Computed values

With PET-MAD-S 1.6 (machine-learned potential), we obtain for Pt5In (C2/m) a formation energy of -0.25 eV per atom.
Calculations on TaMoRhCo (Fmmm) with r2SCAN yield a formation energy of -0.12 eV per atom.
Calculations on rubidium hydrosulfide (RbHS) (R3m) with r²SCAN+D3(BJ) yield a formation energy of -0.96 eV per atom. In experiments on RbHS (R-3m), the formation enthalpy is -268.2 kJ/mol, or -0.9266 eV/atom (298 K).
With HSE06, we obtain for eta-manganese(II) nitride (remark: not the ground state; doubtful: it includes the strain energy of another functional's geometry) a formation energy of -0.14 eV per atom. Experimentally, it has a formation enthalpy of -204.2 kJ/mol (tetragonal).
With r2SCAN, we obtain for Na6H2ClF3 (Cm) a formation energy of -1.87 eV per atom.
Calculations on SrSnS2 (Pmn2_1) with SevenNet-l3i5 (machine-learned potential) yield a formation energy of -1.26 eV per atom.
Calculations on Ba2SnPbRh2Ge4 (Amm2) with r2SCAN yield a formation energy of -0.55 eV per atom.
Calculations on Ba2PN3 (P-1) with LDA (remark: doubtful: it includes the strain energy of another functional's geometry) yield a formation energy of -1.45 eV per atom.